First-principles data

RhHgPb4 [I422], -0.75% uniaxial strain along [100]
functional: PBEsol
density of electronic states g(E) within roughly 0.2 eV on either side of the Fermi level: 0.580 states/eV per atom

8H-SiC [P63mc], +3% biaxial strain in the (10-10) plane
functional: HSE06@PBE
calculated minimum direct energy gap: 3.783 eV
experiment: unstrained SiC (3C, F-43m): smallest direct gap = 6.0 eV (298 K)

WAg [Cmme]
functional: SevenNet-l3i5 (machine-learned potential)
remark: doubtful: it relaxed to a cell whose proportions differ from the given one's by over 8%
V/N: 17 Å³/atom

HfSiGe2 [P-4m2]
functional: PET-OMat-S (machine-learned potential)
lowest optical phonon frequency at Γ (imaginary shown as negative): 52.60 cm^-1

In6Ga6TeS2Se9 [P31m], +2.4% biaxial strain in the (0001) plane
functional: PET-MAD-S 1.6+D3(BJ) (machine-learned potential)
V/N: 28 Å³/atom

Fe3Pd [P-6m2]
functional: PBE
theoretical density: 8.727 g cm⁻³
mean nearest-neighbor separation: 2.607 Å
unit cell dimension a: 2.641 Å
unit cell dimension c: 8.627 Å
average distance from the Fe site to its 12 nearest neighbors: 2.634 Å

SnGeSi2O8 [Cmm2]
functional: MACE-MPA-0+D3(BJ) (machine-learned potential)
lowest optical phonon frequency at Γ (imaginary shown as negative): 173.5 cm^-1

K3NaSe2O6 [P-3]
functional: PBE
average electron effective mass: 1.36 m_e

Ge5Si [Imm2], +1.5% biaxial strain in the (001) plane
functional: optB86b-vdW
V/N: 24 Å³/atom

Pb4Ti2Sb2O13 [Imm2], +1.5% biaxial strain in the (100) plane
functional: PBE
remark: doubtful
hole effective mass (harmonic mean over directions): 0.921 m_e

HfSi3O8 [C2/m]
functional: GW (G0W0@PBE)
calculated band gap: 5.6 eV

CuAu-I ordered InGaAs2 [P-4m2]
functional: PET-OMat-S+D3(BJ) (machine-learned potential)
V/N: 26 Å³/atom